Formula; Symmetry; measured; Functional; Formation energy [eV/atom]
cubic Ta3CoAl2C; No. 227; -; r2SCAN; -0.6
tetragonal YPd2Si2; No. 139; -; r2SCAN; -1.0
Ti3ZnO; Cmcm; -; r2SCAN+rVV10; -1.3
β-zinc diphosphate; No. 12; Zn2P2O7 (C2/c): formation enthalpy -2.365 eV/atom (single crystal, 298.15 K); r2SCAN; -2.2